Simulation summary

Q: What does DFT (r2SCAN) give for Al4GeO8 [P21/c]?
A: The bulk modulus B$_{0}$ is 252 GPa.

Experiment gives SiC (phase not stated) a bulk modulus of 210 GPa (polycrystal, 298 K).
Q: What does DFT (r2SCAN) give for orthorhombic SiC [Pnnm]?
A: The bulk modulus B$_{0}$ is 222 GPa.